Computed values

α-Al2O3 [No. 167], H at an interstitial site paired with Zn replacing Al, lowest formation energy configuration for each q; HSE06 (remark: the supercell may bias an open shell's anisotropy; not checked against measurements); lowest principal value of the elastic dipole tensor for q = +2, EF = E_VBM (positive = expansive) 12.1 eV; middle of the three eigenvalues of the elastic dipole P, charge state q = +2, Fermi level pinned at the VBM, P > 0 for expansion 14.3 eV; maximum eigenvalue of the elastic dipole tensor Pij for q = +2 and EF = E_VBM (positive = expansive) 26.3 eV
anatase TiO2 [I41/amd], interstitial Ar, in the lowest form on its migration path; HSE06 (remark: a rival form or path lies close; not checked against measurements); P_min (q = 0), lowest principal value of the elastic dipole tensor Pij (P > 0 for expansion) 12.1 eV; median of the three elastic dipole tensor eigenvalues for the defect with charge 0 (positive when the crystal tends to expand) 14.4 eV; largest principal value of the elastic dipole tensor in charge state 0 (positive for lattice expansion) 16.9 eV
MgO, vacant Mg site paired with Ga replacing Mg, lowest formation energy configuration for each q; DD-r2SCAN (remark: the supercell may bias an open shell's anisotropy; not checked against measurements); P_min (q = 0), lowest principal value of the elastic dipole tensor Pij (P > 0 for expansion) -2.2 eV; median of the three elastic dipole tensor eigenvalues for the defect with charge 0 (positive when the crystal tends to expand) 1.0 eV; largest principal value of the elastic dipole tensor in charge state 0 (positive for lattice expansion) 1.3 eV
4H-SiC, Sc replacing Si paired with Mg replacing Si, lowest formation energy configuration for each q; r2SCAN (remark: the spin is unsure; not checked against measurements); P_min (q = 0), lowest principal value of the elastic dipole tensor Pij (P > 0 for expansion) 19.7 eV; median of the three elastic dipole tensor eigenvalues for the defect with charge 0 (positive when the crystal tends to expand) 25.3 eV; largest principal value of the elastic dipole tensor in charge state 0 (positive for lattice expansion) 25.9 eV
cubic Y2O3 [No. 206], Hf replacing Y paired with Ca replacing Y, lowest formation energy configuration for each q; HSE06 (remark: the supercell may bias an open shell's anisotropy; not checked against measurements); lowest principal value of the elastic dipole tensor for q = +1, EF = E_VBM (positive = expansive) -6.5 eV; middle of the three eigenvalues of the elastic dipole P, charge state q = +1, Fermi level pinned at the VBM, P > 0 for expansion -3.6 eV; maximum eigenvalue of the elastic dipole tensor Pij for q = +1 and EF = E_VBM (positive = expansive) -2.2 eV
Ge, substitutional Sn atom paired with a substitutional S atom, lowest formation energy configuration for each q; DD-r2SCAN; P_min (q = 0), lowest principal value of the elastic dipole tensor Pij (P > 0 for expansion) 0.7 eV; median of the three elastic dipole tensor eigenvalues for the defect with charge 0 (positive when the crystal tends to expand) 3.0 eV; largest principal value of the elastic dipole tensor in charge state 0 (positive for lattice expansion) 14.3 eV
monoclinic ZrO2, Mg replacing Zr paired with Ge replacing Zr, lowest formation energy configuration for each q; DD-r2SCAN (remark: not checked against measurements); lowest principal value of the elastic dipole tensor for q = -2, EF = E_VBM (positive = expansive) -16.6 eV; middle of the three eigenvalues of the elastic dipole P, charge state q = -2, Fermi level pinned at the VBM, P > 0 for expansion -1.0 eV; maximum eigenvalue of the elastic dipole tensor Pij for q = -2 and EF = E_VBM (positive = expansive) 3.9 eV
wurtzite ZnO [P63mc], Li on Zn's site next to S on O's site, in its lowest form at each charge; DD-r2SCAN (remark: not checked against measurements); lowest principal value of the elastic dipole tensor for q = +1, EF = E_VBM (positive = expansive) 3.5 eV; middle of the three eigenvalues of the elastic dipole P, charge state q = +1, Fermi level pinned at the VBM, P > 0 for expansion 12.3 eV; maximum eigenvalue of the elastic dipole tensor Pij for q = +1 and EF = E_VBM (positive = expansive) 16.3 eV
beta-Ga2O3 [No. 12], Mg replacing Ga paired with Ca replacing Ga, lowest formation energy configuration for each q; DD-r2SCAN (remark: the pair may not be bound; the supercell may bias an open shell's anisotropy; not checked against measurements); lowest principal value of the elastic dipole tensor for q = -1, EF = E_VBM (positive = expansive) 17.5 eV; middle of the three eigenvalues of the elastic dipole P, charge state q = -1, Fermi level pinned at the VBM, P > 0 for expansion 20.0 eV; maximum eigenvalue of the elastic dipole tensor Pij for q = -1 and EF = E_VBM (positive = expansive) 25.0 eV
alpha-quartz SiO2 [No. 154], K at an interstitial site paired with C replacing O, lowest formation energy configuration for each q; HSE06 (remark: the supercell may bias an open shell's anisotropy; not checked against measurements); P_min (q = 0), lowest principal value of the elastic dipole tensor Pij (P > 0 for expansion) 3.0 eV; median of the three elastic dipole tensor eigenvalues for the defect with charge 0 (positive when the crystal tends to expand) 3.9 eV; largest principal value of the elastic dipole tensor in charge state 0 (positive for lattice expansion) 8.2 eV
zinc-blende GaAs [F-43m], Ga on As's site next to interstitial Li, in its lowest form at each charge; DD-r2SCAN; lowest principal value of the elastic dipole tensor for q = -1, EF = E_VBM (positive = expansive) 4.6 eV; middle of the three eigenvalues of the elastic dipole P, charge state q = -1, Fermi level pinned at the VBM, P > 0 for expansion 4.6 eV; maximum eigenvalue of the elastic dipole tensor Pij for q = -1 and EF = E_VBM (positive = expansive) 6.4 eV
α-quartz GeO2 [No. 152], F replacing O paired with Al replacing Ge, lowest formation energy configuration for each q; HSEsol (remark: not checked against measurements); P_min (q = 0), lowest principal value of the elastic dipole tensor Pij (P > 0 for expansion) -0.7 eV; median of the three elastic dipole tensor eigenvalues for the defect with charge 0 (positive when the crystal tends to expand) 0.6 eV; largest principal value of the elastic dipole tensor in charge state 0 (positive for lattice expansion) 3.1 eV
GaP, vacant Ga site paired with Cd replacing Ga, lowest formation energy configuration for each q; DD-r2SCAN (remark: not checked against measurements); lowest principal value of the elastic dipole tensor for q = -2, EF = E_VBM (positive = expansive) -21.7 eV; middle of the three eigenvalues of the elastic dipole P, charge state q = -2, Fermi level pinned at the VBM, P > 0 for expansion 1.1 eV; maximum eigenvalue of the elastic dipole tensor Pij for q = -2 and EF = E_VBM (positive = expansive) 2.6 eV
monoclinic HfO2 [P21/c], In on Hf's site next to N on O's site, in its lowest form at each charge; HSE06 (remark: the supercell may bias an open shell's anisotropy; not checked against measurements); lowest principal value of the elastic dipole tensor for q = +1, EF = E_VBM (positive = expansive) 2.9 eV; middle of the three eigenvalues of the elastic dipole P, charge state q = +1, Fermi level pinned at the VBM, P > 0 for expansion 6.7 eV; maximum eigenvalue of the elastic dipole tensor Pij for q = +1 and EF = E_VBM (positive = expansive) 12.3 eV
GaSb, vacant Ga site, lowest formation energy configuration for each q; HSE06 (remark: not checked against measurements); lowest principal value of the elastic dipole tensor for q = -2, EF = E_VBM (positive = expansive) -11.8 eV; middle of the three eigenvalues of the elastic dipole P, charge state q = -2, Fermi level pinned at the VBM, P > 0 for expansion -5.2 eV; maximum eigenvalue of the elastic dipole tensor Pij for q = -2 and EF = E_VBM (positive = expansive) -5.2 eV
GaN, native Ga interstitial paired with P replacing N, lowest formation energy configuration for each q; HSE06 (remark: not checked against measurements); lowest principal value of the elastic dipole tensor for q = +1, EF = E_VBM (positive = expansive) 28.6 eV; middle of the three eigenvalues of the elastic dipole P, charge state q = +1, Fermi level pinned at the VBM, P > 0 for expansion 38.7 eV; maximum eigenvalue of the elastic dipole tensor Pij for q = +1 and EF = E_VBM (positive = expansive) 54.6 eV
wurtzite AlN [P63mc], Hf on Al's site next to interstitial N, in its lowest form at each charge; r2SCAN (remark: not checked against measurements); lowest principal value of the elastic dipole tensor for q = +1, EF = E_VBM (positive = expansive) 19.3 eV; middle of the three eigenvalues of the elastic dipole P, charge state q = +1, Fermi level pinned at the VBM, P > 0 for expansion 21.2 eV; maximum eigenvalue of the elastic dipole tensor Pij for q = +1 and EF = E_VBM (positive = expansive) 29.7 eV
sinoite (Si2N2O), P replacing Si paired with B replacing Si, lowest formation energy configuration for each q; r2SCAN (remark: not checked against measurements); P_min (q = 0), lowest principal value of the elastic dipole tensor Pij (P > 0 for expansion) -11.8 eV; median of the three elastic dipole tensor eigenvalues for the defect with charge 0 (positive when the crystal tends to expand) -7.6 eV; largest principal value of the elastic dipole tensor in charge state 0 (positive for lattice expansion) 2.6 eV
zinc blende BN, vacant N site paired with F replacing N, most stable configuration on the diffusion path; r2SCAN (remark: the pair may not be bound; a rival form or path lies close; not checked against measurements); lowest principal value of the elastic dipole tensor for q = +3, EF = E_VBM (positive = expansive) 8.6 eV; middle of the three eigenvalues of the elastic dipole P, charge state q = +3, Fermi level pinned at the VBM, P > 0 for expansion 9.6 eV; maximum eigenvalue of the elastic dipole tensor Pij for q = +3 and EF = E_VBM (positive = expansive) 10.4 eV
wurtzite BeO [No. 186], Li replacing Be paired with F replacing O, lowest formation energy configuration for each q; r2SCAN (remark: not checked against measurements); P_min (q = 0), lowest principal value of the elastic dipole tensor Pij (P > 0 for expansion) 6.3 eV; median of the three elastic dipole tensor eigenvalues for the defect with charge 0 (positive when the crystal tends to expand) 7.2 eV; largest principal value of the elastic dipole tensor in charge state 0 (positive for lattice expansion) 7.7 eV
diamond cubic Si [Fd-3m], Sn on Si's site next to Zn on Si's site, in its lowest form at each charge; HSE06; lowest principal value of the elastic dipole tensor for q = -2, EF = E_VBM (positive = expansive) 7.6 eV; middle of the three eigenvalues of the elastic dipole P, charge state q = -2, Fermi level pinned at the VBM, P > 0 for expansion 8.5 eV; maximum eigenvalue of the elastic dipole tensor Pij for q = -2 and EF = E_VBM (positive = expansive) 8.5 eV
bixbyite In2O3, Ga replacing In, lowest formation energy configuration for each q; DD-r2SCAN (remark: the supercell may bias an open shell's anisotropy; not checked against measurements); lowest principal value of the elastic dipole tensor for q = +1, EF = E_VBM (positive = expansive) -8.8 eV; middle of the three eigenvalues of the elastic dipole P, charge state q = +1, Fermi level pinned at the VBM, P > 0 for expansion -7.2 eV; maximum eigenvalue of the elastic dipole tensor Pij for q = +1 and EF = E_VBM (positive = expansive) -4.7 eV